Y3AsS6 (space group Cmc21); r2SCAN shifted to the HSE06 gap; refractive index at 589 nm (along a): 2.72; refractive index at 589 nm (along b): 2.78; refractive index at 589 nm (along c): 2.91
TlOsO3 (space group No. 148); r2SCAN+rVV10 shifted to the HSE06 gap; refractive index at 589 nm (across c): 4.11; refractive index at 589 nm (along c): 2.89